Computed values

According to PBEsol at r²SCAN's lattice, B on the Si site in alpha-quartz SiO2 (P3221) (charge -1, C2 symmetry) has a mean distance from B to 4 O neighbours (for the defect's B) of 1.474 Å.